r2SCAN+rVV10 gives a shorted metal-ferroelectric-metal structure of Pca2_1 Hf0.5Zr0.5O2(001) with Pd(111) as top and bottom electrodes (8 cation planes thick, ordered alloy, fcc Pd strained to fit the film, abrupt single-domain model, polarization counted from cubic fluorite, at the interface that the polarization points away from) (remark: not checked against measurements; the electrode is strained by up to 5.4%) a d_int (last cation plane of the film to first plane of the electrode) of 2.86 Å, a rumpling of the electrode's first atomic plane of 0.06 Å, an area-normalized Bader charge of the adjacent half-electrode of 1.60 e/nm², an avg. Bader charge, outermost film O of -1.14 e and a maximum height of the film's O atoms above its outermost cation plane of 1.24 Å. r2SCAN with semicore states gives a Zn atom (bonded to 5 O at 1.98 to 2.26 Å) in amorphous In-Ga-Zn-O (In:Ga:Zn = 2:1:1) (pristine, quenched model 4) (remark: such values missed their lab check; a learned potential made the glass) a C_Q(⁶⁷Zn) of -14.1 MHz.